Relaxed structures from a DFT study of these cases:
- an O vacancy with added S near the interface of amorphous HfO2 on amorphous InGaZnO4
- an O vacancy near the interface of amorphous HfO2 on amorphous InGaZnO4

They can include metastable forms and reference structures, such as a clean host or a free molecule. Learned potentials proposed many of the starting structures, and made any amorphous part.

A periodic cell (Ga20Hf40In20O159SZn20, charge +2), relaxed in r2SCAN:
260
Lattice="11 0 0 0 11 0 0 0 26.3517" pbc="T T T"
O 6.117 8.361 0.055
In 1.762 9.3 0.247
O 5.196 0.065 0.449
O 4.464 5.685 0.46
Ga 0.922 4.345 0.733
O 3.493 8.259 0.682
In 9.464 2.201 0.859
O 10.412 5.602 0.926
Zn 5.275 1.996 1
O 0.265 7.981 1.116
O 7.653 9.772 1.506
Zn 7.068 7.572 1.601
O 7.242 5.473 1.724
In 4.876 9.587 1.833
In 9.749 9.631 1.843
O 0.803 10.321 1.85
In 1.94 1.069 1.927
O 1.906 5.426 1.957
Zn 7.301 0.585 2.051
O 0.912 2.919 2.051
O 3.736 2.174 2.213
In 3.697 6.628 2.216
O 6.724 2.451 2.278
Ga 9.042 5.55 2.308
O 8.882 7.517 2.287
Ga 0.714 6.806 2.478
O 9.302 0.865 2.593
O 9.298 3.688 2.667
O 5.434 7.786 2.756
O 3.253 10.471 2.841
Zn 2.982 3.789 2.906
Zn 6.212 4.221 2.861
O 2.032 7.864 3.17
O 5.904 10.899 3.416
O 4.548 4.941 3.456
Ga 1.656 9.658 3.591
Zn 4.274 0.953 3.728
O 10.525 5.983 3.664
Zn 8.184 2.491 3.812
In 0.183 3.91 3.81
O 10.421 9.381 3.926
O 1.293 0.686 4.088
O 7.767 6.087 4.455
In 9.224 7.7 4.509
In 10.262 0.472 4.577
O 2.079 4.097 4.615
In 5.909 7.278 4.716
O 6.806 3.38 4.949
Ga 6.905 10.467 4.87
O 3.809 6.98 4.977
O 7.384 8.744 5.004
O 8.233 0.788 5.2
O 10.302 2.684 5.197
O 3.814 1.77 5.398
In 3.735 4.952 5.519
O 2.18 9.565 5.455
Ga 7.355 4.909 5.803
Zn 5.493 2.279 6.022
In 2.093 0.715 6.094
Ga 3.134 8.166 6.161
O 5.755 5.723 6.304
O 6.085 0.193 6.377
O 10.027 7.655 6.451
O 0.041 10.837 6.494
Zn 0.502 8.92 6.743
O 4.841 8.642 6.822
Ga 10.722 3.173 6.926
Ga 7.812 1.119 7.066
O 0.204 4.897 7.311
O 8.466 5.018 7.259
O 1.923 7.612 7.414
Ga 9.885 6.209 7.525
O 1.087 2.034 7.607
O 3.397 4.702 7.561
Ga 4.98 10.316 7.558
O 9.271 2.273 7.712
O 6.521 2.41 7.651
Zn 5.705 7.097 7.697
O 3.259 10.937 7.818
Zn 1.811 5.785 8.007
O 8.534 10.775 8.108
In 10.504 0.528 8.417
O 7.339 7.389 8.643
In 7.883 3.643 8.795
O 0.777 9.737 8.896
Zn 2.142 2.432 9.123
Ga 4.301 4.769 9.204
O 10.489 6.796 9.244
In 7.663 9.309 9.219
O 5.831 10.618 9.161
O 4.642 6.732 9.315
Ga 2.52 10.251 9.381
Zn 5.492 1.644 9.455
O 3.961 2.932 9.644
O 6.174 4.687 9.879
O 9.46 4.122 10.049
O 2.553 5.693 10.009
Ga 0.047 8.442 9.995
O 7.199 2.195 10.205
O 2.144 0.696 10.416
O 10.269 1.135 10.395
O 3.715 9.235 10.374
In 6.439 6.751 10.545
O 9.398 9.124 10.464
Ga 9.725 5.805 10.64
Ga 3.317 7.394 10.599
O 1.335 3.113 10.785
O 1.484 8.014 11.127
O 6.582 8.857 11.063
Ga 5.211 10.142 11.174
In 8.426 0.971 11.26
O 5.065 0.983 11.372
Ga 1.786 4.789 11.399
Zn 6.685 3.621 11.543
O 8.299 6.528 11.469
Zn 0.69 0.311 11.69
In 3.308 2.032 11.739
In 10.46 3.084 11.729
O 0.058 5.313 11.87
O 4.622 6.934 12.047
O 3.231 4.083 12.292
O 8.387 2.959 12.369
In 8.741 8.458 12.373
O 10.957 9.775 12.601
O 7.908 10.665 12.683
O 10.588 1.367 13.02
Ga 4.317 5.34 13.006
Ga 1.029 8.286 12.985
O 5.876 4.362 13.072
O 5.077 10.088 13.188
O 2.344 0.965 13.293
O 2.14 6.508 13.382
O 10.442 7.394 13.413
Zn 5.562 8.195 13.537
O 0.615 3.674 13.719
O 7.408 7.949 13.831
Zn 9.814 10.723 13.887
S 8.04 2.649 14.089
Hf 0.285 5.632 14.065
Zn 3.332 10.423 14.115
Hf 6.563 0.337 14.244
O 2.062 8.82 14.507
Hf 0.951 1.868 14.588
O 5.173 1.853 14.705
O 4.268 5.356 14.868
O 9.565 5.5 15.102
Zn 8.046 6.735 15.09
Hf 5.794 3.827 15.158
Hf 3.076 7.035 15.24
O 8.301 10.729 15.209
O 4.786 8.096 15.334
O 0.115 0.025 15.515
O 1.364 5.918 15.801
O 10.402 2.404 15.889
O 2.305 2.518 15.946
O 5.672 10.66 15.881
O 7.058 5.152 16.009
O 2.956 10.845 16.002
O 7.685 2.347 16.162
Hf 9.043 3.952 16.267
Hf 9.24 0.911 16.544
Hf 4.361 1.28 16.556
Hf 1.337 9.72 16.573
O 7.636 7.746 16.776
O 4.895 3.349 16.917
Hf 5.915 8.948 16.997
O 2.474 7.854 17.104
O 10.723 8.091 17.114
O 10.945 4.339 17.426
Hf 1.71 3.239 17.704
Hf 0.794 6.482 17.693
O 9.85 10.512 17.91
O 8.482 4.617 18.028
Hf 6.877 5.956 18.038
O 5.172 7.288 17.964
O 5.718 1.197 18.06
Hf 8.98 8.603 18.204
O 9.181 2.005 18.323
O 7.304 9.824 18.298
O 1.756 10.338 18.337
O 3.247 1.988 18.369
O 4.744 9.802 18.524
O 2.185 5.039 18.635
O 0.7 2.07 18.962
Hf 3.568 8.236 19.037
Hf 5.138 2.95 19.092
O 5.878 4.813 19.227
O 8.082 7.036 19.224
Hf 9.944 3.763 19.296
O 10.63 5.906 19.356
O 1.605 7.556 19.542
Hf 6.227 0.055 19.715
Hf 9.83 0.576 19.652
Hf 2.486 0.633 19.792
O 10.016 8.591 19.972
O 6.772 2.226 20.151
O 4.481 1.096 20.41
Hf 1.445 5.651 20.522
O 2.929 9.704 20.547
O 8.676 4.659 20.565
O 8.2 10.872 20.591
O 0.506 0.061 20.707
O 4.217 7.304 20.657
O 4.201 3.734 20.807
O 0.449 3.993 20.846
O 9.608 2.218 20.885
Hf 9.282 6.586 20.93
Hf 0.736 8.98 21.059
O 2.248 1.917 21.412
O 5.982 9.815 21.441
Hf 7.534 3.357 21.634
Hf 4.624 5.545 21.76
O 0.22 6.918 21.771
O 7.904 7.749 21.81
Hf 0.377 2.205 21.942
O 6.552 5.121 22.154
O 2.534 5.8 22.155
Hf 4.116 2.208 22.322
Hf 4.156 9.121 22.291
Hf 7.937 9.689 22.32
O 10.128 9.449 22.524
O 2.09 8.586 22.589
O 4.004 0.093 22.823
O 6.139 2.318 22.833
O 9.009 5.662 22.894
O 5.089 7.318 23.108
O 8.62 2.923 23.306
O 4.173 4.183 23.278
O 0.621 0.765 23.469
Hf 7.274 6.662 23.522
O 0.379 3.346 23.573
Hf 1.528 6.918 23.566
O 8.537 0.038 23.903
O 7.318 8.69 24.056
O 3.238 1.994 24.263
Hf 9.68 4.38 24.384
Hf 10.396 10.371 24.357
O 6.123 0.238 24.531
O 3.949 9.188 24.51
Hf 7.226 1.995 24.603
O 0.091 5.969 24.664
O 5.917 5.752 24.848
O 2.974 6.29 24.773
Hf 4.125 0.175 24.872
O 0.633 8.573 24.892
Hf 1.21 1.999 25.044
Hf 4.051 4.313 25.251
O 8.482 6.28 25.292
Hf 4.626 7.371 25.341
O 5.568 2.951 25.674
O 8.259 3.55 25.705
Hf 7.298 9.979 25.74
O 10.774 0.759 25.905
Hf 10.155 7.242 25.919
O 9.317 9.22 25.887
O 10.779 3.321 25.976
O 2.304 3.631 26.025
O 2.397 0.357 26.128
Zn 7.008 4.962 26.249
O 7.886 0.987 26.345

A periodic cell (Ga20Hf40In20O159SZn20, charge +2), relaxed in r2SCAN:
260
Lattice="11 0 0 0 11 0 0 0 26.3517" pbc="T T T"
O 7.884 1.03 0.007
O 6.106 8.396 0.056
In 1.757 9.339 0.232
O 5.215 0.074 0.444
O 4.427 5.717 0.455
Ga 0.906 4.372 0.725
O 3.479 8.294 0.684
In 9.478 2.217 0.881
O 10.41 5.624 0.915
Zn 5.286 2.013 0.984
O 0.261 8.005 1.115
O 7.649 9.793 1.522
Zn 7.05 7.562 1.575
O 7.235 5.476 1.692
In 4.872 9.603 1.84
In 9.745 9.65 1.839
O 0.8 10.338 1.843
In 1.935 1.082 1.941
O 0.876 2.915 2.025
O 1.898 5.432 1.954
Zn 7.305 0.599 2.086
O 3.738 2.176 2.196
In 3.681 6.642 2.22
O 6.718 2.448 2.296
Ga 9.033 5.542 2.285
O 8.864 7.51 2.265
Ga 0.699 6.81 2.47
O 9.299 0.871 2.612
O 9.28 3.685 2.658
O 5.424 7.784 2.749
Zn 2.973 3.807 2.836
Zn 6.213 4.219 2.8
O 3.25 10.485 2.846
O 2.025 7.864 3.158
O 4.567 4.911 3.423
O 5.891 10.896 3.419
O 10.514 5.971 3.646
Ga 1.655 9.656 3.581
Zn 4.278 0.98 3.732
In 0.165 3.89 3.816
Zn 8.196 2.478 3.854
O 10.411 9.357 3.906
O 1.282 0.666 4.097
O 7.759 6.007 4.434
In 9.192 7.675 4.462
In 10.25 0.429 4.595
O 2.077 4.046 4.554
In 5.888 7.197 4.693
O 3.784 6.881 4.937
Ga 6.883 10.405 4.859
O 6.818 3.257 5.047
O 7.352 8.677 4.983
O 8.226 0.687 5.224
O 10.238 2.644 5.172
O 3.81 1.765 5.417
O 2.172 9.51 5.443
In 3.757 4.834 5.473
Ga 7.358 4.832 5.797
In 2.091 0.667 6.091
Zn 5.491 2.185 6.119
Ga 3.118 8.081 6.112
O 5.755 5.648 6.271
O 6.066 0.114 6.379
O 9.997 7.606 6.392
O 0.034 10.788 6.499
Zn 0.484 8.863 6.7
O 4.844 8.54 6.764
Ga 10.656 3.085 6.923
Ga 7.803 0.975 7.092
O 0.221 4.813 7.147
O 8.476 4.901 7.252
Ga 9.901 6.105 7.381
O 1.908 7.512 7.36
O 3.403 4.487 7.49
O 1.035 1.962 7.617
Ga 4.977 10.192 7.553
O 9.232 2.152 7.715
Zn 5.717 7.01 7.668
O 6.515 2.242 7.783
O 3.267 10.87 7.771
Zn 1.844 5.652 7.893
O 8.552 10.61 8.105
In 10.465 0.463 8.454
O 7.337 7.194 8.703
In 7.859 3.553 8.873
O 0.72 9.669 8.859
Zn 2.164 2.31 9.083
Ga 4.318 4.597 9.136
O 10.569 6.729 9.066
O 5.895 10.421 9.124
O 4.607 6.536 9.18
In 7.684 9.134 9.211
Ga 2.489 10.125 9.286
Zn 5.63 1.492 9.511
O 3.977 2.771 9.634
O 9.692 3.982 9.783
O 6.157 4.527 9.892
O 2.52 5.473 9.882
Ga 0.082 8.333 9.95
O 3.724 8.991 10.026
O 2.163 0.561 10.357
O 7.327 2.147 10.402
Ga 10.035 5.638 10.407
Ga 3.264 7.195 10.45
O 10.086 0.969 10.495
In 6.336 6.556 10.533
O 9.391 8.771 10.486
O 1.262 2.902 10.772
O 1.513 7.897 11.041
O 6.596 8.655 11.058
Ga 5.067 9.847 11.09
O 5.069 0.702 11.262
Ga 1.813 4.559 11.312
O 8.465 5.977 11.431
In 8.222 0.642 11.482
Zn 0.689 0.351 11.619
In 3.406 1.876 11.635
In 10.314 2.954 11.594
O 0.24 5.365 11.759
O 4.538 6.651 11.841
Zn 6.703 3.268 11.958
O 3.241 3.928 12.249
In 8.685 8.24 12.393
S 8.526 4.677 12.587
O 0.234 9.819 12.598
O 4.439 9.489 12.827
Ga 1.081 8.231 12.922
O 8.259 10.209 12.894
Ga 4.263 5.232 12.98
O 10.572 1.464 13.101
O 7.335 1.737 13.057
O 2.466 0.994 13.282
O 5.729 4.184 13.33
O 10.41 7.392 13.335
O 2.091 6.601 13.423
O 7.256 7.403 13.605
Zn 5.619 8.28 13.627
O 0.786 3.752 13.681
Zn 9.988 10.632 13.861
Hf 0.292 5.642 14.026
Zn 3.256 10.32 14.063
Hf 1.146 1.982 14.483
O 1.873 8.797 14.653
Hf 7.061 0.962 14.817
O 4.079 5.457 14.849
Zn 8.092 6.733 15.146
O 5.375 2.182 15.309
O 9.715 5.596 15.322
Hf 2.993 7.154 15.286
Hf 5.536 4.183 15.433
O 4.783 8.112 15.406
O 8.624 10.805 15.405
O 0.334 0.154 15.488
O 8.186 2.34 15.787
O 1.37 5.887 15.831
O 5.736 10.706 15.764
O 2.582 2.478 15.908
O 7.2 5.119 15.926
O 3.023 10.691 15.975
O 10.863 2.626 16.051
Hf 9.094 4.061 16.419
Hf 9.715 1.004 16.563
Hf 1.288 9.694 16.615
Hf 4.276 1.11 16.659
O 7.615 7.821 16.727
Hf 5.927 9.03 16.958
O 10.716 8.126 17.116
O 2.446 7.872 17.163
O 5.224 4.259 17.435
Hf 1.595 3.24 17.546
O 10.846 4.457 17.579
Hf 0.774 6.496 17.709
O 10.071 10.533 17.918
O 5.757 1.444 18.037
O 8.301 4.565 18.135
O 5.176 7.436 18.054
Hf 6.666 5.938 18.195
Hf 8.946 8.638 18.19
O 9.265 2.066 18.281
O 3.299 2.16 18.315
O 7.339 9.921 18.296
O 1.938 10.309 18.342
O 4.73 10.038 18.396
O 2.111 5.026 18.604
O 0.802 1.998 18.857
Hf 3.51 8.459 19.046
Hf 5.101 3.148 19.193
O 8.064 7.07 19.187
Hf 9.894 3.85 19.401
O 10.611 5.985 19.425
O 1.613 7.614 19.572
Hf 6.227 0.216 19.682
Hf 9.816 0.603 19.661
Hf 2.482 0.758 19.764
O 5.847 5.149 19.795
O 9.977 8.664 19.978
O 6.761 2.399 20.166
O 4.479 1.223 20.382
Hf 1.456 5.676 20.51
O 2.934 9.843 20.575
O 8.168 10.988 20.592
O 0.495 0.106 20.682
O 8.669 4.759 20.651
O 4.224 7.537 20.673
O 4.046 3.814 20.82
O 0.467 4.007 20.843
O 9.648 2.26 20.851
Hf 9.268 6.703 20.959
Hf 0.724 9.038 21.076
O 2.225 1.94 21.435
O 5.97 9.946 21.407
Hf 7.473 3.494 21.704
Hf 4.689 5.675 21.661
O 0.223 6.975 21.785
O 7.848 7.835 21.811
Hf 0.365 2.24 21.978
O 2.586 5.928 22.098
Hf 4.09 2.302 22.347
O 6.546 5.186 22.327
Hf 4.159 9.188 22.28
Hf 7.889 9.777 22.316
O 10.101 9.514 22.517
O 2.079 8.671 22.591
O 4.006 0.176 22.831
O 6.127 2.373 22.85
O 9.017 5.781 22.927
O 5.102 7.395 23.1
O 4.183 4.264 23.245
O 8.642 2.991 23.279
O 0.621 0.805 23.487
Hf 1.533 6.979 23.545
O 0.389 3.402 23.582
Hf 7.27 6.749 23.573
O 8.536 0.148 23.885
O 7.319 8.792 24.063
O 3.245 2.08 24.283
Hf 9.685 4.444 24.389
Hf 10.372 10.422 24.363
O 6.124 0.291 24.534
O 3.938 9.246 24.513
Hf 7.261 2.021 24.592
O 0.104 6.02 24.665
O 2.966 6.331 24.751
Hf 4.126 0.227 24.866
O 5.904 5.837 24.879
O 0.621 8.625 24.882
Hf 1.208 2.04 25.065
Hf 4.039 4.354 25.216
O 8.475 6.334 25.324
Hf 4.597 7.415 25.348
O 5.583 3.017 25.685
O 8.264 3.587 25.68
Hf 7.27 10.031 25.77
O 10.769 0.791 25.916
Hf 10.155 7.287 25.916
O 9.305 9.271 25.887
O 10.763 3.35 25.967
O 2.291 3.68 26.019
O 2.396 0.406 26.123
Zn 6.965 4.943 26.228

A periodic cell (Ga20Hf40In20O159SZn20, charge +1, net moment 1 μB), relaxed in r2SCAN:
260
Lattice="11 0 0 0 11 0 0 0 26.3517" pbc="T T T"
O 7.878 1.006 0.01
O 6.1 8.37 0.06
In 1.748 9.308 0.239
O 5.189 0.07 0.446
O 4.425 5.696 0.458
Ga 0.902 4.354 0.724
O 3.475 8.271 0.682
In 9.478 2.201 0.882
O 10.388 5.596 0.912
Zn 5.264 2.008 1
O 0.255 7.974 1.113
O 7.627 9.781 1.519
Zn 7.038 7.564 1.606
O 7.22 5.47 1.715
In 4.853 9.598 1.84
In 9.726 9.631 1.845
O 0.783 10.317 1.835
In 1.91 1.071 1.932
O 0.844 2.904 2.022
O 1.882 5.42 1.954
Zn 7.297 0.601 2.07
O 3.706 2.174 2.192
In 3.675 6.627 2.225
O 6.696 2.452 2.305
Ga 9.021 5.544 2.293
O 8.859 7.511 2.271
Ga 0.691 6.799 2.48
O 9.3 0.84 2.582
O 9.258 3.679 2.67
O 5.406 7.789 2.759
O 3.224 10.48 2.842
Zn 2.961 3.793 2.878
Zn 6.201 4.227 2.866
O 2.011 7.863 3.151
O 4.53 4.919 3.439
O 5.868 10.906 3.396
O 10.494 5.97 3.649
Ga 1.621 9.653 3.578
Zn 4.25 0.972 3.73
In 0.147 3.889 3.813
Zn 8.153 2.508 3.864
O 10.4 9.363 3.914
O 1.25 0.694 4.072
O 7.723 6.074 4.451
In 9.187 7.684 4.502
In 10.224 0.45 4.584
O 2.047 4.08 4.576
In 5.858 7.287 4.732
Ga 6.868 10.463 4.847
O 3.75 6.925 4.936
O 6.765 3.36 5.013
O 7.356 8.743 4.962
O 8.192 0.787 5.173
O 10.237 2.673 5.196
O 3.773 1.798 5.39
O 2.127 9.543 5.427
In 3.722 4.896 5.5
Ga 7.313 4.915 5.819
In 2.045 0.713 6.073
Zn 5.447 2.255 6.092
Ga 3.074 8.127 6.107
O 6.031 0.199 6.333
O 5.711 5.729 6.297
O 9.987 7.621 6.436
O 0.01 10.826 6.487
O 4.806 8.629 6.706
Zn 0.445 8.901 6.739
Ga 10.657 3.145 6.938
Ga 7.777 1.068 7.06
O 0.158 4.876 7.245
O 8.406 5.003 7.285
O 1.882 7.568 7.373
O 3.353 4.549 7.516
Ga 9.843 6.181 7.527
Ga 4.93 10.284 7.508
O 1.023 2.004 7.61
O 9.214 2.237 7.73
O 6.492 2.329 7.738
Zn 5.673 7.131 7.678
O 3.202 10.919 7.742
Zn 1.79 5.718 7.936
O 8.525 10.659 7.978
In 10.422 0.498 8.436
O 7.266 7.439 8.669
In 7.816 3.624 8.841
O 0.683 9.711 8.885
Zn 2.17 2.366 9.067
O 5.792 10.571 9.086
Ga 4.267 4.698 9.164
O 4.563 6.624 9.186
O 10.433 6.78 9.23
In 7.637 9.346 9.296
Ga 2.453 10.191 9.28
Zn 5.595 1.56 9.523
O 3.978 2.844 9.637
O 9.491 4.137 9.928
O 6.122 4.659 9.904
O 2.456 5.574 9.903
Ga 0.007 8.399 10.018
O 3.682 9.079 10.052
O 2.181 0.631 10.377
O 7.234 2.304 10.43
O 10.058 1.013 10.472
In 6.346 6.736 10.525
Ga 3.235 7.282 10.479
Ga 9.7 5.787 10.645
O 9.385 9.054 10.583
O 1.217 2.996 10.691
O 1.47 7.93 11.075
O 6.516 8.832 11.125
Ga 4.991 9.956 11.148
In 8.078 0.601 11.311
Ga 1.679 4.655 11.291
O 5.106 0.797 11.363
O 8.228 6.447 11.444
In 10.297 2.918 11.512
Zn 0.675 0.357 11.576
In 3.42 1.979 11.658
Zn 6.632 3.723 11.664
O 4.519 6.748 11.849
O 0.032 5.283 11.873
O 3.166 4.041 12.174
In 8.619 8.35 12.437
O 0.256 9.858 12.627
O 4.336 9.521 12.852
Ga 4.182 5.318 12.956
Ga 1.077 8.264 12.954
O 10.765 1.432 13.087
O 7.822 1.97 13.142
S 8.488 3.509 13.136
O 8.081 10.457 13.066
O 5.676 4.247 13.215
O 2.597 1.085 13.345
O 2.119 6.629 13.418
O 10.414 7.443 13.364
Zn 5.561 8.36 13.639
O 0.917 3.815 13.784
O 7.269 7.703 13.821
Zn 10.026 10.692 13.847
Hf 0.326 5.679 14.044
Zn 3.224 10.373 14.112
Hf 1.194 2.013 14.473
Hf 7.223 0.728 14.741
O 1.885 8.8 14.704
O 4.09 5.451 14.844
Zn 8.089 6.705 15.142
O 5.491 2.102 15.159
O 9.691 5.564 15.23
Hf 5.543 4.113 15.339
Hf 3.018 7.149 15.307
O 4.777 8.127 15.448
O 0.424 0.147 15.546
O 8.75 10.646 15.485
O 8.229 2.146 15.822
O 7.202 5.039 15.833
O 1.386 5.902 15.844
O 5.854 10.667 15.794
O 2.67 2.506 15.92
O 10.879 2.587 16.048
O 3.103 10.689 16.042
Hf 9.111 3.976 16.29
Hf 9.787 0.937 16.612
Hf 4.356 1.156 16.585
Hf 1.317 9.669 16.643
O 7.607 7.7 16.805
Hf 5.957 8.967 16.992
O 10.736 8.084 17.123
O 2.471 7.832 17.194
O 5.25 4.137 17.358
Hf 1.635 3.214 17.543
O 10.858 4.43 17.532
Hf 0.793 6.462 17.719
O 5.764 1.379 18.036
O 8.329 4.493 18.03
O 5.18 7.356 18.045
O 10.15 10.465 17.97
Hf 6.702 5.883 18.149
Hf 8.976 8.574 18.203
O 9.283 1.982 18.319
O 3.329 2.122 18.314
O 7.405 9.88 18.302
O 2 10.232 18.378
O 4.819 9.929 18.488
O 2.126 4.989 18.614
O 0.836 1.956 18.833
Hf 3.527 8.407 19.058
Hf 5.124 3.102 19.17
O 8.075 6.998 19.203
Hf 9.893 3.794 19.344
O 10.613 5.938 19.414
O 1.615 7.572 19.596
Hf 6.229 0.153 19.689
Hf 9.805 0.532 19.698
O 5.846 5.096 19.738
Hf 2.504 0.72 19.753
O 9.976 8.608 20
O 6.775 2.352 20.162
O 4.495 1.171 20.385
Hf 1.45 5.629 20.516
O 8.659 4.694 20.594
O 2.949 9.794 20.602
O 8.156 10.938 20.628
O 0.509 0.062 20.687
O 4.231 7.477 20.683
O 4.068 3.765 20.811
O 0.46 3.957 20.815
O 9.651 2.212 20.861
Hf 9.267 6.634 20.951
Hf 0.74 8.992 21.079
O 2.237 1.905 21.426
O 5.974 9.889 21.432
Hf 4.694 5.618 21.64
Hf 7.502 3.435 21.698
O 0.22 6.92 21.792
O 7.865 7.781 21.823
Hf 0.375 2.204 21.967
O 2.586 5.871 22.1
Hf 4.1 2.259 22.342
O 6.551 5.135 22.297
Hf 4.167 9.148 22.288
Hf 7.893 9.721 22.336
O 10.107 9.479 22.524
O 2.077 8.622 22.603
O 4.008 0.14 22.835
O 6.134 2.334 22.845
O 9.006 5.694 22.904
O 5.11 7.347 23.107
O 4.189 4.223 23.241
O 8.642 2.933 23.299
O 0.62 0.773 23.483
Hf 1.533 6.929 23.543
O 0.39 3.371 23.571
Hf 7.262 6.694 23.564
O 8.529 0.086 23.906
O 7.312 8.734 24.074
O 3.243 2.048 24.28
Hf 9.677 4.407 24.393
Hf 10.377 10.388 24.367
O 6.119 0.256 24.539
O 3.943 9.211 24.514
Hf 7.245 1.995 24.606
O 0.097 5.985 24.666
O 2.97 6.294 24.75
Hf 4.119 0.195 24.871
O 5.903 5.787 24.882
O 0.616 8.59 24.887
Hf 1.204 2.015 25.057
Hf 4.037 4.326 25.212
O 8.477 6.293 25.302
Hf 4.603 7.382 25.351
O 5.574 2.985 25.684
O 8.254 3.563 25.693
Hf 7.272 9.998 25.768
O 10.764 0.772 25.91
Hf 10.148 7.257 25.916
O 9.302 9.239 25.895
O 10.762 3.326 25.961
O 2.285 3.656 26.016
O 2.383 0.375 26.118
Zn 6.961 4.923 26.255
